First-principles data

Measurements on Pd (fcc, Fm-3m) find a mean surface energy of 2.1 J/m². optB86b-vdW gives the (0001) surface of hcp Pd in P63/mmc (4.6 Å film) a surface formation energy of 1.65 J m⁻².